{"compound": "NH₃ adsorbed at Ir(111) with 2.5 nm⁻² of pre-adsorbed Me-amd", "system": "1.61 nm² cell, Me-amd: N,N'-dimethylacetamidinate", "method": "rev-vdW-DF2", "nearest-neighbour N_ads–Ir_surf distance [angstrom]": 2.15, "longest N–H bond in the adsorbed species [angstrom]": 1.03}